Calculated properties

Compound & Space group & Method & k (film, λ = 365 nm) & Refractive index n of the film at 365 nm \\
\hline
TaGaSi & Cmcm & r2SCAN+D4, with independent particles & 3.05 & 3.86 \\
ZrPdSn & F-43m & r2SCAN with the gap of HSE06, with independent particles & 3.00 & 3.29 \\
Cu2IrO5 & C2/c, #15 & r2SCAN, with independent particles & 1.18 & 1.74 \\
W5ReC6 & P-62m, #189 & r2SCAN, with independent particles & 2.46 & 4.18 \\
AgVP2Se6 & P1, #1 & r2SCAN with the gap of HSE06, with independent particles & 0.85 & 3.26 \\
Li4In7AlGe4Sb4 & P3m1 & r2SCAN+rVV10 with the gap of HSE06, with independent particles & 3.22 & 3.42 \\
ScIrSi & Pnma, #62 & r2SCAN, with independent particles & 2.23 & 3.10 \\
MoRe2N2 & R-3m, #166 & r2SCAN, with independent particles & 2.51 & 3.21 \\
Ca9Sn3N2 & P-3m1 & r2SCAN, with independent particles & 1.96 & 2.55 \\
Fe3O2(O2)3 & R-3m, #166 & r2SCAN, with independent particles & 1.03 & 1.71 \\
MoAlSi & P3112, #151 & r2SCAN, with independent particles & 2.11 & 4.03 \\
infinite-layer CaCuO2 & - & r2SCAN+U with the gap of HSE06, with independent particles & 0.70 & 3.24 \\